Relaxed structures from a DFT study of interstitial He at the 1/2⟨110⟩ 60° dislocation in Cu (Fm-3m)

They can include metastable forms and reference structures, such as a clean host or a free molecule. Learned potentials proposed many of the starting structures, and made any amorphous part.

The defect in the perfect supercell (Cu243He), relaxed in PBEsol with the first 30 atoms held:
244
Lattice="19.6389 0 1.2598 10.9105 18.5157 1.2598 0 0 7.559" pbc="T T T"
Cu 8.001 2.057 1.26
Cu 5.092 4.115 1.26
Cu 9.456 4.115 1.26
Cu 7.274 4.115 2.52
Cu 4.364 6.172 2.52
Cu 21.821 6.172 2.52
Cu 18.912 8.229 2.52
Cu 8.001 2.057 3.78
Cu 5.092 4.115 3.78
Cu 9.456 4.115 3.78
Cu 16.729 8.229 3.78
Cu 21.094 8.229 3.78
Cu 18.184 10.287 3.78
Cu 7.274 4.115 5.039
Cu 4.364 6.172 5.039
Cu 21.821 6.172 5.039
Cu 18.912 8.229 5.039
Cu 8.001 2.057 6.299
Cu 5.092 4.115 6.299
Cu 9.456 4.115 6.299
Cu 16.729 8.229 6.299
Cu 21.094 8.229 6.299
Cu 18.184 10.287 6.299
Cu 7.274 4.115 7.559
Cu 4.364 6.172 7.559
Cu 21.821 6.172 7.559
Cu 18.912 8.229 7.559
Cu 16.729 8.229 8.819
Cu 21.094 8.229 8.819
Cu 18.184 10.287 8.819
Cu 2.195 0.005 1.26
Cu 6.551 0.002 1.26
Cu 10.906 0.002 1.259
Cu 15.259 0.041 1.278
Cu 3.642 2.06 1.261
Cu 12.362 2.06 1.259
Cu 16.727 2.078 1.258
Cu 13.817 4.122 1.259
Cu 6.546 6.168 1.26
Cu 10.912 6.167 1.26
Cu 15.274 6.177 1.26
Cu 8.001 8.218 1.26
Cu 12.368 8.223 1.26
Cu 9.457 10.267 1.258
Cu 13.823 10.284 1.26
Cu 10.926 12.305 1.279
Cu 12.407 14.4 1.277
Cu 0.002 0.002 2.519
Cu 4.373 0.003 2.519
Cu 8.728 0.001 2.52
Cu 13.081 0.008 2.522
Cu 17.441 0.039 2.531
Cu 1.457 2.06 2.519
Cu 5.822 2.059 2.52
Cu 10.181 2.059 2.519
Cu 14.54 2.075 2.522
Cu 18.912 2.07 2.521
Cu 2.911 4.116 2.519
Cu 11.637 4.114 2.519
Cu 15.999 4.128 2.519
Cu 20.367 4.119 2.52
Cu 8.729 6.167 2.52
Cu 13.093 6.172 2.519
Cu 17.456 6.178 2.52
Cu 5.818 8.225 2.52
Cu 10.186 8.217 2.519
Cu 14.548 8.23 2.519
Cu 23.274 8.226 2.52
Cu 7.274 10.274 2.522
Cu 11.645 10.269 2.523
Cu 16.004 10.286 2.52
Cu 20.363 10.284 2.52
Cu 24.722 10.275 2.52
Cu 8.744 12.304 2.532
Cu 13.105 12.336 2.523
Cu 17.457 12.343 2.521
Cu 21.811 12.34 2.52
Cu 26.159 12.306 2.518
Cu 10.19 14.398 2.508
Cu 14.565 14.4 2.523
Cu 18.909 14.4 2.52
Cu 23.256 14.396 2.518
Cu 11.679 16.457 2.531
Cu 16.014 16.46 2.52
Cu 20.36 16.459 2.519
Cu 24.687 16.459 2.538
Cu 27.557 14.281 2.641
Cu 29.18 16.578 2.64
Cu 2.195 0.005 3.778
Cu 6.55 0.002 3.78
Cu 10.904 0.003 3.779
Cu 15.261 0.008 3.779
Cu 3.641 2.06 3.779
Cu 12.36 2.062 3.779
Cu 16.721 2.081 3.779
Cu 13.816 4.123 3.78
Cu 18.184 4.125 3.78
Cu 6.546 6.169 3.78
Cu 10.912 6.166 3.779
Cu 15.274 6.178 3.78
Cu 19.639 6.175 3.78
Cu 8.002 8.22 3.78
Cu 12.369 8.221 3.78
Cu 9.465 10.263 3.78
Cu 13.825 10.282 3.78
Cu 22.544 10.284 3.781
Cu 10.925 12.336 3.78
Cu 15.281 12.341 3.78
Cu 19.635 12.342 3.78
Cu 23.991 12.339 3.782
Cu 12.378 14.39 3.78
Cu 16.736 14.401 3.78
Cu 21.082 14.399 3.78
Cu 25.418 14.403 3.791
Cu 13.844 16.457 3.779
Cu 18.188 16.459 3.779
Cu 22.53 16.46 3.783
Cu 26.907 16.462 3.766
Cu 0.028 0.04 5.041
Cu 4.374 0.004 5.039
Cu 8.728 0.001 5.039
Cu 13.08 0.008 5.037
Cu 17.441 0.04 5.027
Cu 1.464 2.07 5.039
Cu 5.822 2.059 5.039
Cu 10.181 2.058 5.04
Cu 14.54 2.075 5.037
Cu 18.912 2.071 5.037
Cu 2.912 4.118 5.04
Cu 11.637 4.114 5.04
Cu 15.999 4.127 5.04
Cu 20.367 4.119 5.039
Cu 8.729 6.167 5.039
Cu 13.092 6.172 5.041
Cu 17.457 6.177 5.039
Cu 5.818 8.225 5.039
Cu 10.186 8.217 5.04
Cu 14.548 8.23 5.04
Cu 23.275 8.228 5.04
Cu 7.273 10.273 5.038
Cu 11.645 10.27 5.037
Cu 16.004 10.286 5.04
Cu 20.363 10.285 5.04
Cu 24.729 10.284 5.04
Cu 8.745 12.303 5.027
Cu 13.104 12.336 5.038
Cu 17.457 12.343 5.04
Cu 21.812 12.341 5.04
Cu 26.184 12.342 5.04
Cu 14.565 14.4 5.036
Cu 18.907 14.401 5.04
Cu 23.253 14.403 5.039
Cu 27.643 14.404 5.039
Cu 11.68 16.456 5.027
Cu 16.014 16.46 5.039
Cu 20.36 16.459 5.04
Cu 24.717 16.47 5.04
Cu 29.092 16.455 5.039
Cu 10.188 14.398 5.053
Cu 2.199 0.005 6.299
Cu 6.552 0.002 6.299
Cu 10.906 0.002 6.3
Cu 15.259 0.04 6.28
Cu 3.644 2.062 6.299
Cu 12.362 2.061 6.3
Cu 16.728 2.078 6.301
Cu 13.818 4.122 6.3
Cu 18.184 4.126 6.299
Cu 6.545 6.168 6.299
Cu 10.911 6.167 6.299
Cu 15.274 6.177 6.299
Cu 19.64 6.176 6.299
Cu 8.002 8.218 6.299
Cu 12.368 8.223 6.3
Cu 9.458 10.266 6.302
Cu 13.823 10.284 6.3
Cu 22.544 10.284 6.299
Cu 10.926 12.305 6.282
Cu 15.279 12.342 6.3
Cu 19.634 12.342 6.299
Cu 23.99 12.339 6.299
Cu 12.407 14.401 6.283
Cu 16.735 14.4 6.3
Cu 21.082 14.4 6.3
Cu 25.416 14.403 6.288
Cu 13.84 16.464 6.301
Cu 18.186 16.459 6.299
Cu 22.531 16.459 6.296
Cu 26.906 16.462 6.312
Cu 27.554 14.275 7.437
Cu 29.183 16.581 7.436
Cu 24.689 16.46 7.542
Cu 0.026 0.038 7.556
Cu 4.375 0.004 7.559
Cu 8.729 0.001 7.559
Cu 13.086 0.004 7.559
Cu 17.454 0.006 7.559
Cu 1.463 2.069 7.558
Cu 5.822 2.059 7.559
Cu 10.182 2.059 7.559
Cu 14.542 2.073 7.559
Cu 18.911 2.076 7.559
Cu 2.912 4.118 7.559
Cu 11.637 4.115 7.559
Cu 16 4.127 7.559
Cu 20.368 4.122 7.559
Cu 8.728 6.166 7.559
Cu 13.093 6.172 7.559
Cu 17.457 6.178 7.559
Cu 5.817 8.222 7.559
Cu 10.185 8.217 7.559
Cu 14.548 8.23 7.559
Cu 23.274 8.226 7.559
Cu 7.274 10.268 7.56
Cu 11.643 10.272 7.559
Cu 16.003 10.285 7.559
Cu 20.363 10.285 7.559
Cu 24.722 10.274 7.56
Cu 8.731 12.337 7.56
Cu 13.099 12.341 7.56
Cu 17.456 12.343 7.559
Cu 21.81 12.34 7.559
Cu 26.158 12.304 7.562
Cu 10.345 14.287 7.56
Cu 14.563 14.402 7.559
Cu 18.909 14.4 7.559
Cu 23.256 14.396 7.562
Cu 11.645 16.457 7.558
Cu 16.013 16.461 7.559
Cu 20.36 16.458 7.559
Cu 18.184 4.126 8.819
Cu 19.64 6.176 8.819
Cu 22.541 10.282 8.819
Cu 15.279 12.342 8.819
Cu 19.633 12.342 8.819
Cu 23.986 12.339 8.819
Cu 16.735 14.401 8.819
Cu 21.083 14.399 8.819
Cu 25.451 14.403 8.82
He 28.358 15.435 8.806
Cu 13.839 16.463 8.816
Cu 18.187 16.46 8.819
Cu 22.532 16.458 8.819
Cu 26.745 16.578 8.822

The defect in the perfect supercell (Cu243He), relaxed in PBEsol with the first 30 atoms held:
244
Lattice="19.6389 0 1.2598 10.9105 18.5157 1.2598 0 0 7.559" pbc="T T T"
Cu 8.001 2.057 1.26
Cu 5.092 4.115 1.26
Cu 9.456 4.115 1.26
Cu 7.274 4.115 2.52
Cu 4.364 6.172 2.52
Cu 21.821 6.172 2.52
Cu 18.912 8.229 2.52
Cu 8.001 2.057 3.78
Cu 5.092 4.115 3.78
Cu 9.456 4.115 3.78
Cu 16.729 8.229 3.78
Cu 21.094 8.229 3.78
Cu 18.184 10.287 3.78
Cu 7.274 4.115 5.039
Cu 4.364 6.172 5.039
Cu 21.821 6.172 5.039
Cu 18.912 8.229 5.039
Cu 8.001 2.057 6.299
Cu 5.092 4.115 6.299
Cu 9.456 4.115 6.299
Cu 16.729 8.229 6.299
Cu 21.094 8.229 6.299
Cu 18.184 10.287 6.299
Cu 7.274 4.115 7.559
Cu 4.364 6.172 7.559
Cu 21.821 6.172 7.559
Cu 18.912 8.229 7.559
Cu 16.729 8.229 8.819
Cu 21.094 8.229 8.819
Cu 18.184 10.287 8.819
Cu 15.259 0.04 1.241
Cu 10.926 12.304 1.242
Cu 12.408 14.401 1.243
Cu 2.199 0.005 1.26
Cu 6.552 0.002 1.26
Cu 10.906 0.002 1.26
Cu 3.644 2.062 1.26
Cu 12.362 2.06 1.26
Cu 16.728 2.078 1.262
Cu 13.818 4.121 1.26
Cu 6.545 6.168 1.26
Cu 10.911 6.167 1.26
Cu 15.274 6.177 1.26
Cu 8.002 8.218 1.26
Cu 12.368 8.222 1.26
Cu 9.458 10.266 1.262
Cu 13.823 10.284 1.261
Cu 27.554 14.279 2.399
Cu 29.18 16.581 2.397
Cu 0.027 0.039 2.516
Cu 4.375 0.004 2.52
Cu 8.729 0.001 2.52
Cu 13.086 0.004 2.519
Cu 17.454 0.007 2.519
Cu 1.464 2.07 2.519
Cu 5.822 2.059 2.52
Cu 10.182 2.059 2.52
Cu 14.542 2.073 2.519
Cu 18.911 2.076 2.519
Cu 2.912 4.118 2.52
Cu 11.637 4.114 2.52
Cu 16 4.127 2.52
Cu 20.368 4.122 2.52
Cu 8.728 6.166 2.52
Cu 13.093 6.172 2.52
Cu 17.457 6.178 2.52
Cu 5.817 8.222 2.52
Cu 10.185 8.217 2.52
Cu 14.548 8.229 2.519
Cu 23.274 8.226 2.52
Cu 7.274 10.268 2.52
Cu 11.643 10.271 2.52
Cu 16.003 10.285 2.52
Cu 20.363 10.285 2.52
Cu 24.722 10.274 2.52
Cu 8.731 12.338 2.52
Cu 13.099 12.341 2.52
Cu 17.456 12.343 2.52
Cu 21.81 12.34 2.52
Cu 26.158 12.305 2.523
Cu 10.348 14.283 2.519
Cu 14.563 14.402 2.519
Cu 18.909 14.4 2.52
Cu 23.256 14.396 2.522
Cu 11.645 16.457 2.518
Cu 16.013 16.461 2.52
Cu 20.36 16.458 2.52
Cu 24.689 16.46 2.502
Cu 2.195 0.005 3.78
Cu 6.551 0.001 3.78
Cu 10.906 0.002 3.779
Cu 15.259 0.04 3.797
Cu 3.642 2.06 3.78
Cu 12.362 2.06 3.779
Cu 16.727 2.078 3.777
Cu 13.818 4.122 3.779
Cu 18.184 4.126 3.78
Cu 6.546 6.168 3.78
Cu 10.911 6.167 3.78
Cu 15.274 6.177 3.78
Cu 19.64 6.176 3.78
Cu 8.001 8.218 3.78
Cu 12.368 8.223 3.779
Cu 9.457 10.267 3.778
Cu 13.823 10.284 3.779
Cu 22.541 10.282 3.78
Cu 10.927 12.304 3.799
Cu 15.279 12.342 3.779
Cu 19.633 12.342 3.78
Cu 23.986 12.339 3.78
Cu 12.407 14.4 3.797
Cu 16.735 14.401 3.78
Cu 21.083 14.399 3.779
Cu 25.451 14.403 3.781
He 28.371 15.43 3.779
Cu 13.839 16.464 3.777
Cu 18.187 16.46 3.78
Cu 22.532 16.458 3.78
Cu 26.748 16.575 3.781
Cu 0.002 0.002 5.038
Cu 4.373 0.003 5.039
Cu 8.728 0.001 5.039
Cu 13.081 0.008 5.041
Cu 1.457 2.06 5.039
Cu 5.822 2.059 5.04
Cu 10.181 2.058 5.039
Cu 14.54 2.075 5.042
Cu 18.912 2.071 5.041
Cu 2.911 4.116 5.039
Cu 11.637 4.114 5.039
Cu 15.999 4.128 5.039
Cu 20.367 4.119 5.04
Cu 8.729 6.167 5.04
Cu 13.093 6.172 5.038
Cu 17.456 6.177 5.04
Cu 5.818 8.225 5.04
Cu 10.186 8.217 5.039
Cu 14.548 8.23 5.039
Cu 23.274 8.226 5.039
Cu 7.273 10.274 5.041
Cu 11.645 10.269 5.042
Cu 16.004 10.286 5.039
Cu 20.363 10.285 5.04
Cu 24.722 10.275 5.04
Cu 13.105 12.336 5.042
Cu 17.457 12.343 5.04
Cu 21.811 12.34 5.04
Cu 26.158 12.305 5.038
Cu 10.189 14.398 5.027
Cu 14.565 14.4 5.042
Cu 18.909 14.4 5.04
Cu 23.256 14.396 5.038
Cu 16.014 16.46 5.039
Cu 20.36 16.459 5.039
Cu 17.441 0.04 5.051
Cu 8.744 12.305 5.052
Cu 11.679 16.457 5.051
Cu 24.688 16.459 5.057
Cu 27.554 14.28 5.161
Cu 29.18 16.582 5.161
Cu 2.194 0.005 6.297
Cu 6.55 0.002 6.299
Cu 10.904 0.003 6.299
Cu 15.26 0.008 6.299
Cu 3.641 2.06 6.298
Cu 12.36 2.062 6.299
Cu 16.72 2.081 6.299
Cu 13.816 4.123 6.299
Cu 18.184 4.125 6.299
Cu 6.546 6.169 6.299
Cu 10.912 6.166 6.299
Cu 15.274 6.178 6.3
Cu 19.64 6.175 6.299
Cu 8.002 8.22 6.299
Cu 12.369 8.221 6.299
Cu 9.465 10.263 6.3
Cu 13.825 10.282 6.3
Cu 22.544 10.284 6.3
Cu 10.925 12.336 6.3
Cu 15.281 12.341 6.3
Cu 19.635 12.342 6.3
Cu 23.991 12.339 6.301
Cu 12.378 14.39 6.299
Cu 16.736 14.401 6.299
Cu 21.082 14.399 6.3
Cu 25.417 14.403 6.312
Cu 13.843 16.457 6.299
Cu 18.188 16.459 6.299
Cu 22.531 16.46 6.302
Cu 26.907 16.462 6.286
Cu 17.441 0.04 7.546
Cu 8.745 12.304 7.548
Cu 11.679 16.456 7.547
Cu 0.027 0.039 7.561
Cu 4.374 0.004 7.559
Cu 8.728 0.001 7.559
Cu 13.08 0.008 7.556
Cu 1.464 2.069 7.559
Cu 5.822 2.06 7.559
Cu 10.181 2.058 7.559
Cu 14.54 2.075 7.556
Cu 18.912 2.071 7.557
Cu 2.912 4.118 7.559
Cu 11.637 4.114 7.56
Cu 15.999 4.127 7.559
Cu 20.367 4.119 7.559
Cu 8.729 6.167 7.559
Cu 13.092 6.172 7.56
Cu 17.457 6.177 7.559
Cu 5.818 8.225 7.559
Cu 10.186 8.216 7.559
Cu 14.548 8.23 7.559
Cu 23.275 8.228 7.559
Cu 7.273 10.274 7.558
Cu 11.645 10.269 7.557
Cu 16.004 10.285 7.56
Cu 20.363 10.285 7.559
Cu 24.729 10.284 7.559
Cu 13.105 12.336 7.557
Cu 17.457 12.343 7.559
Cu 21.812 12.341 7.56
Cu 26.184 12.342 7.56
Cu 10.188 14.398 7.572
Cu 14.565 14.4 7.556
Cu 18.907 14.401 7.56
Cu 23.252 14.403 7.559
Cu 27.643 14.404 7.559
Cu 16.014 16.46 7.559
Cu 20.36 16.459 7.559
Cu 24.717 16.47 7.559
Cu 29.092 16.455 7.559
Cu 18.184 4.126 8.819
Cu 19.64 6.176 8.818
Cu 22.544 10.284 8.818
Cu 15.279 12.342 8.82
Cu 19.634 12.342 8.819
Cu 23.99 12.339 8.819
Cu 16.735 14.4 8.82
Cu 21.082 14.4 8.819
Cu 25.416 14.403 8.807
Cu 13.84 16.464 8.82
Cu 18.186 16.459 8.819
Cu 22.531 16.459 8.816
Cu 26.906 16.462 8.831

The defect in the perfect supercell (Cu243He), relaxed in PBEsol with the first 30 atoms held:
244
Lattice="19.6389 0 1.2598 10.9105 18.5157 1.2598 0 0 7.559" pbc="T T T"
Cu 9.456 4.115 1.26
Cu 6.546 6.172 1.26
Cu 10.183 2.057 2.52
Cu 7.274 4.115 2.52
Cu 11.638 4.115 2.52
Cu 4.364 6.172 2.52
Cu 18.912 8.229 2.52
Cu 23.276 8.229 2.52
Cu 20.366 10.287 2.52
Cu 9.456 4.115 3.78
Cu 6.546 6.172 3.78
Cu 21.094 8.229 3.78
Cu 10.183 2.057 5.039
Cu 7.274 4.115 5.039
Cu 11.638 4.115 5.039
Cu 4.364 6.172 5.039
Cu 18.912 8.229 5.039
Cu 23.276 8.229 5.039
Cu 20.366 10.287 5.039
Cu 9.456 4.115 6.299
Cu 6.546 6.172 6.299
Cu 21.094 8.229 6.299
Cu 10.183 2.057 7.559
Cu 7.274 4.115 7.559
Cu 11.638 4.115 7.559
Cu 4.364 6.172 7.559
Cu 18.912 8.229 7.559
Cu 23.276 8.229 7.559
Cu 20.366 10.287 7.559
Cu 21.094 8.229 8.819
Cu 2.209 0.038 1.256
Cu 6.557 0.004 1.26
Cu 10.911 0.001 1.26
Cu 15.269 0.004 1.259
Cu 19.637 0.006 1.259
Cu 3.646 2.069 1.259
Cu 8.004 2.059 1.26
Cu 12.364 2.059 1.26
Cu 16.724 2.073 1.259
Cu 5.094 4.118 1.26
Cu 13.819 4.114 1.26
Cu 10.91 6.166 1.26
Cu 15.275 6.172 1.26
Cu 7.999 8.222 1.26
Cu 12.367 8.217 1.26
Cu 9.457 10.268 1.26
Cu 13.825 10.271 1.26
Cu 10.913 12.337 1.26
Cu 12.532 14.284 1.26
He 10.912 15.424 1.251
Cu 4.377 0.005 2.52
Cu 8.733 0.001 2.52
Cu 13.088 0.002 2.519
Cu 17.441 0.04 2.537
Cu 1.456 2.07 2.521
Cu 5.824 2.06 2.52
Cu 14.544 2.06 2.519
Cu 18.91 2.078 2.517
Cu 2.91 4.119 2.52
Cu 16 4.122 2.519
Cu 20.366 4.126 2.52
Cu 8.728 6.168 2.52
Cu 13.094 6.167 2.52
Cu 17.456 6.177 2.52
Cu 21.822 6.176 2.52
Cu 5.817 8.226 2.52
Cu 10.183 8.218 2.52
Cu 14.55 8.222 2.519
Cu 7.265 10.275 2.52
Cu 11.639 10.267 2.518
Cu 16.005 10.284 2.519
Cu 24.723 10.282 2.52
Cu 8.701 12.306 2.517
Cu 13.109 12.304 2.539
Cu 17.461 12.342 2.519
Cu 21.815 12.342 2.52
Cu 26.168 12.339 2.52
Cu 14.59 14.4 2.537
Cu 18.918 14.401 2.519
Cu 23.265 14.399 2.519
Cu 27.633 14.403 2.521
Cu 16.021 16.463 2.517
Cu 20.369 16.46 2.519
Cu 24.715 16.458 2.52
Cu 28.932 16.575 2.522
Cu 10.098 14.281 2.642
Cu 11.722 16.58 2.64
Cu 2.184 0.002 3.778
Cu 6.555 0.003 3.779
Cu 10.91 0.001 3.779
Cu 15.263 0.008 3.781
Cu 19.623 0.04 3.791
Cu 3.639 2.06 3.779
Cu 8.004 2.059 3.78
Cu 12.363 2.058 3.779
Cu 16.723 2.075 3.782
Cu 5.093 4.116 3.779
Cu 13.819 4.114 3.779
Cu 18.182 4.127 3.779
Cu 10.911 6.167 3.78
Cu 15.275 6.172 3.778
Cu 19.639 6.177 3.78
Cu 8.001 8.225 3.78
Cu 12.368 8.217 3.779
Cu 16.731 8.23 3.779
Cu 9.456 10.274 3.781
Cu 13.827 10.269 3.782
Cu 18.186 10.286 3.779
Cu 22.545 10.284 3.78
Cu 10.926 12.305 3.792
Cu 15.287 12.336 3.782
Cu 19.639 12.343 3.78
Cu 23.993 12.34 3.78
Cu 12.372 14.398 3.767
Cu 16.747 14.4 3.782
Cu 21.091 14.4 3.78
Cu 25.438 14.396 3.778
Cu 13.861 16.457 3.79
Cu 18.196 16.46 3.779
Cu 22.543 16.459 3.779
Cu 26.87 16.459 3.797
Cu 4.377 0.005 5.037
Cu 8.732 0.002 5.039
Cu 13.087 0.003 5.039
Cu 17.443 0.008 5.039
Cu 1.455 2.071 5.037
Cu 5.823 2.06 5.038
Cu 14.542 2.062 5.039
Cu 18.902 2.081 5.039
Cu 2.91 4.119 5.039
Cu 15.998 4.123 5.04
Cu 20.366 4.124 5.039
Cu 8.728 6.169 5.039
Cu 13.094 6.166 5.039
Cu 17.456 6.178 5.04
Cu 21.821 6.175 5.039
Cu 5.818 8.228 5.04
Cu 10.184 8.219 5.039
Cu 14.551 8.221 5.039
Cu 7.272 10.284 5.04
Cu 11.647 10.263 5.039
Cu 16.008 10.281 5.04
Cu 24.726 10.284 5.04
Cu 8.727 12.342 5.04
Cu 13.107 12.336 5.039
Cu 17.463 12.341 5.04
Cu 21.817 12.342 5.039
Cu 26.173 12.339 5.041
Cu 10.186 14.404 5.039
Cu 14.561 14.39 5.039
Cu 18.918 14.401 5.039
Cu 23.264 14.399 5.04
Cu 11.635 16.455 5.039
Cu 16.026 16.457 5.039
Cu 20.371 16.459 5.039
Cu 24.713 16.46 5.042
Cu 29.09 16.462 5.026
Cu 27.599 14.403 5.051
Cu 2.21 0.039 6.301
Cu 6.556 0.004 6.299
Cu 10.911 0.001 6.298
Cu 15.263 0.008 6.296
Cu 19.623 0.04 6.286
Cu 3.646 2.07 6.299
Cu 8.004 2.06 6.299
Cu 12.363 2.058 6.299
Cu 16.722 2.075 6.296
Cu 5.094 4.118 6.299
Cu 13.819 4.114 6.3
Cu 18.181 4.127 6.299
Cu 10.911 6.167 6.299
Cu 15.275 6.172 6.3
Cu 19.639 6.177 6.299
Cu 8 8.225 6.299
Cu 12.368 8.216 6.299
Cu 16.731 8.23 6.3
Cu 9.455 10.273 6.298
Cu 13.827 10.269 6.296
Cu 18.186 10.285 6.3
Cu 22.545 10.285 6.299
Cu 10.927 12.303 6.287
Cu 15.287 12.336 6.297
Cu 19.64 12.343 6.299
Cu 23.994 12.341 6.3
Cu 12.371 14.398 6.312
Cu 16.747 14.4 6.296
Cu 21.09 14.401 6.3
Cu 25.434 14.403 6.299
Cu 13.861 16.456 6.287
Cu 18.196 16.46 6.299
Cu 22.542 16.459 6.299
Cu 26.9 16.47 6.299
Cu 10.095 14.277 7.436
Cu 11.724 16.581 7.437
Cu 17.441 0.039 7.54
Cu 13.108 12.304 7.541
Cu 14.59 14.401 7.542
Cu 27.598 14.402 7.547
Cu 4.381 0.005 7.558
Cu 8.734 0.002 7.559
Cu 13.088 0.002 7.559
Cu 1.454 2.075 7.559
Cu 5.826 2.062 7.559
Cu 14.544 2.06 7.559
Cu 18.91 2.077 7.561
Cu 2.911 4.122 7.559
Cu 16 4.121 7.559
Cu 20.367 4.126 7.559
Cu 8.727 6.168 7.559
Cu 13.093 6.167 7.559
Cu 17.456 6.177 7.559
Cu 21.822 6.176 7.559
Cu 5.817 8.226 7.559
Cu 10.184 8.218 7.559
Cu 14.55 8.222 7.559
Cu 7.265 10.274 7.56
Cu 11.64 10.266 7.561
Cu 16.005 10.284 7.56
Cu 24.726 10.284 7.558
Cu 8.701 12.304 7.562
Cu 17.461 12.342 7.56
Cu 21.816 12.342 7.559
Cu 26.172 12.339 7.558
Cu 18.918 14.4 7.559
Cu 23.264 14.4 7.559
Cu 16.023 16.464 7.56
Cu 20.369 16.459 7.559
Cu 24.714 16.459 7.556
Cu 29.089 16.462 7.571
Cu 18.182 4.127 8.819
Cu 19.639 6.178 8.819
Cu 16.731 8.229 8.818
Cu 18.186 10.285 8.819
Cu 22.545 10.285 8.819
Cu 15.281 12.34 8.819
Cu 19.638 12.343 8.819
Cu 23.992 12.34 8.819
Cu 16.746 14.401 8.818
Cu 21.091 14.4 8.819
Cu 25.439 14.396 8.821
Cu 13.827 16.457 8.817
Cu 18.195 16.461 8.819
Cu 22.543 16.458 8.819
Cu 26.872 16.46 8.802
